DFT results

[harmonic phonons in HSE06 (as a correction to r2SCAN's, with PBEsol+U's Born charges)] VO (Pmmn, No. 59), element: V: 1D u_rms (V, 0 K, HSE06) = 0.038 angstrom, 1D u_rms (V, 298 K, HSE06) = 0.059 angstrom